First-principles data

Compound; Space group; System; Theory; Result
KAgAl2O4; P-3m1; temperature: 300, mass of: K, mass: 23.0; Boltzmann equation in PET-MAD, on a structure that the potential relaxed and DFT didn't, with K's mass set to 23; "orientationally averaged κph at T = 300 K from the BTE with a machine-learned force field and an artificial mass for one element 22.72 W/mK; largest eigenvalue of the κl tensor at 300 K (Peierls–Boltzmann equation, machine-learned force field, mass of one species rescaled) 28.81 W/mK; smallest principal value of the MLIP-based BTE lattice thermal conductivity tensor at 300 K with the mass of one element artificially altered 10.55 W/mK; κL,max/κL,min at 300 K with the mass of one element altered (MLIP, BTE) 2.73; average κL at 300 K without isotope scattering (MLIP, BTE, one element's mass altered) 23.37 W/mK; MLIP-BTE average phonon linewidth normalized by frequency at 300 K with mass substitution on one element 1.11 %"
Sm2Gd2Cu2TiO10; P21/c; -; r²SCAN+U; min. optical phonon freq. (Γ point) -94 1/cm
NiAl9; P4/mmm; -; r2SCAN; ΔEf -0.13 eV atom⁻¹
hexagonal tungsten monocarbide; P-6m2; -; r²SCAN, from the optical spectrum; intraband plasma frequency 3.14 eV